At the r²SCAN with spin–orbit coupling level, Fe3NiRh2 in Cmmm shows a Ni orbital moment for magnetization along the a axis of 0.045 μB and a m_L(Ni) with spins along the c direction of 0.059 μB. At the r2SCAN meta-GGA level, Sc4Pd3Ge in R-3m shows a Drude plasma energy ħΩ_p of 4.75 eV, an RMS Fermi velocity of 4.96 ×10⁵ m/s, a product of electrical resistivity ρ and carrier mean free path λ of 11.3 ×10⁻¹⁶ Ω m², a min. plasma freq. of 4.31 eV, a maximum plasma frequency of 4.95 eV and a ρλ product along the best axis of 10.4 ×10⁻¹⁶ Ω m². According to r2SCAN meta-GGA, tetragonal Mg4NiCu3 in P4/mmm has a Bader partial charge averaged over Mg sites of 1.56 e, a Bader partial charge averaged over Ni sites of -1.73 e and a Bader partial charge averaged over Cu sites of -1.50 e. At the r2SCAN meta-GGA level, orthorhombic Ac2Ir5B4 in Fmmm shows an Im ε_inter at ħω = 3 eV of 13 and an Im ε_inter at ħω = 5 eV of 9.8. According to r²SCAN+rVV10 shifted to the HSE06 gap, rhombohedral TlCaSeBr in R3m has a threshold energy for direct absorption of 1 per micrometer of 3.49 eV, a calculated onset energy in excess of the band gap E_g of 0.53 eV, a threshold energy for direct absorption of 10 per micrometer of 3.82 eV, a linear absorption coefficient (direct transitions, 589 nm) of 0.00 per μm and an ideal solar cell efficiency for a 0.5 μm thick absorber with direct absorption only of 1.4 %. At the r²SCAN with spin–orbit coupling level, monoclinic BaPbCr2O8 in C2/m shows a hole-band spin splitting of 0.00 meV, a spin-splitting parameter α of the valence band of 0.00 eV Å, a conduction-band spin splitting of 0.00 meV and a SOC-induced spin-splitting parameter α (conduction band) of 0.00 eV Å. At the r2SCAN meta-GGA level, orthorhombic V2Mo3Cr in Cmmm shows a dip position in the reflection spectrum of 420 nm and a dip reflectivity R_dip of 57 %. According to HSE06 hybrid DFT, triclinic HgSc(CO3)2 in P-1 has a calculated E_gap of 3.72 eV. According to HSE06 hybrid DFT, monoclinic C12H11N3O in P21 has a calculated smallest valence-to-conduction band separation at the same k-point of 3.01 eV and a calculated band gap in the presence of spin-orbit coupling of 2.86 eV. At the r2SCAN meta-GGA level, tetragonal La2Co3PdAs4 in P-4m2 shows a palladium 4d band centre (filled states only, Fermi level at zero) of -3.45 eV, a number of 4s electrons per arsenic atom in filled states of 1.5, an arsenic 4s band centre (filled states only, Fermi level at zero) of -11.60 eV, a number of 4p electrons per arsenic atom in filled states of 3.6 and an arsenic 4p band centre (filled states only, Fermi level at zero) of -3.92 eV. At the r²SCAN+U level, triclinic Mn2V3W(PO4)6 in P1 shows a minimum P–O interatomic distance of 1.49 angstrom, a minimum V–O interatomic distance of 1.92 angstrom, a minimum W–O interatomic distance of 1.92 angstrom and a minimum Mn–O interatomic distance of 2.17 angstrom. At the r2SCAN meta-GGA level, tetragonal Pt2NiGa in P4/mmm (remark: metallic, and in good metals electrons carry most of the heat) shows a B/G of 2.42, a compressional wave velocity of 4.70 km s⁻¹, a transverse sound velocity of 2.43 km s⁻¹, a mean sound speed of 2.72 km s⁻¹, a characteristic Debye temperature Θ of 338 K and a minimum lattice thermal conductivity of 0.93 W m-1 K-1. At the r2SCAN meta-GGA level, tetragonal BiZrGe2O8 in I-4m2 shows a L* value of 45, an a* coordinate in CIELAB color space of -2, a color parameter b* of 5 and a C* of 5. At the r2SCAN meta-GGA level, tetragonal NaYF4 in P4/mmm shows an average volume per atom of 13.0 A^3/atom. At the r2SCAN meta-GGA level, tetragonal NiPd4In5 in P4/mmm shows a ρλ figure of merit along the worst transport axis of 11.0 ×10⁻¹⁶ Ω m². According to r2SCAN meta-GGA, orthorhombic Rb2NiCo2S4 in Fmmm has a formation energy per atom of -0.82 eV/atom. At the r2SCAN meta-GGA level, orthorhombic Sr3O2(AsO4) in Cmc21 shows an electron effective mass along [001] of 2.0 m0. At the r2SCAN meta-GGA level, Zn13In in Fm-3c shows a L* value of 91, an a* coordinate in CIELAB color space of 0.00, a color parameter b* of -1 and a C* of 1. At the r2SCAN meta-GGA level, tetragonal ordered Hf0.5Ti2.5Ru2 in P4/mmm shows a density of electronic states at ε_F of 0.45 per eV per atom. At the r²SCAN+rVV10 level, tetragonal BaPdSb in I41md shows a minimum Pd–Sb interatomic distance of 2.67 angstrom and a minimum Ba–Pd interatomic distance of 3.51 angstrom. At the r2SCAN meta-GGA level, monoclinic Sc6As2P3S in C2/m shows a C44 of 90.5 GPa, a C55 of 63.2 GPa, a C66 of 59.5 GPa, a C15 of 14.5 GPa, a C25 of -7.7 GPa and a C35 of -6.1 GPa. According to r2SCAN meta-GGA, trigonal La2AgAuGe2 in P3m1 has a L* value of 74, an a* coordinate in CIELAB color space of 5, a color parameter b* of 1 and a C* of 5. According to r²SCAN with spin–orbit coupling, tetragonal MnNi5Ge in P4/mmm has a net spin magnetization of 0.71 T. According to r2SCAN meta-GGA, Hf2ZrSi2 in P4/mbm has a mean Bader atomic volume of hafnium of 15.9 Å3, a mean Bader atomic volume of zirconium of 16.6 Å3 and a mean Bader atomic volume of silicon of 21.3 Å3. According to r2SCAN meta-GGA, trigonal YGa2Ge2 in P-3m1 has a C11 of 110 GPa, a C12 of 66.2 GPa, a C13 of 47.8 GPa, a C33 of 112 GPa, a C44 of 53.7 GPa and a C14 of 11.4 GPa. According to r2SCAN meta-GGA, orthorhombic Sc3IrZn2 in Cmmm has a C11 of 187 GPa, a C12 of 29.5 GPa, a C13 of 88.4 GPa, a C22 of 197 GPa, a C23 of 94.6 GPa and a C33 of 133 GPa. According to r²SCAN+rVV10, orthorhombic Ag3AsSe4 in Pmn21 has a mean Bader atomic volume of silver of 21.5 Å3, a mean Bader atomic volume of arsenic of 18.0 Å3 and a mean Bader atomic volume of selenium of 28.5 Å3. According to r²SCAN+rVV10, monoclinic Tl4ThSe4 in C2/m has a hole effective mass along [010] of 0.61 m0, a hole effective mass m_h* at 13° from the (100) normal of 0.67 m0 and a hole effective mass at 13° from the c axis of 2.3 m0. According to r2SCAN meta-GGA, trigonal TlMnPaO6 in P312 has an electron mass m* in the basal (ab) plane of 6.7 m0 and an electron effective mass along [001] of 4.7 m0. At the r2SCAN meta-GGA level, monoclinic LaNi8P2 in C2/m shows a La 5d projected DOS at the Fermi level (states/eV per La atom) of 0.35, a La 4f projected DOS at the Fermi level (states/eV per La atom) of 0.040, a Ni 3d projected DOS at the Fermi level (states/eV per Ni atom) of 0.62 and a P 3p projected DOS at the Fermi level (states/eV per P atom) of 0.28. According to r2SCAN meta-GGA, monoclinic La2PtGa in P21/m has a Bader partial charge averaged over La sites of 1.38 e, a Bader partial charge averaged over Pt sites of -1.77 e and a Bader partial charge averaged over Ga sites of -0.99 e. According to r2SCAN meta-GGA, hexagonal Zr6Bi2P in P-62m has a Drude plasma energy ħΩ_p of 2.28 eV, an RMS Fermi velocity of 2.54 ×10⁵ m/s, a product of electrical resistivity ρ and carrier mean free path λ of 25.9 ×10⁻¹⁶ Ω m², a min. plasma freq. of 2.00 eV, a maximum plasma frequency of 2.75 eV and a ρλ product along the best axis of 16.9 ×10⁻¹⁶ Ω m².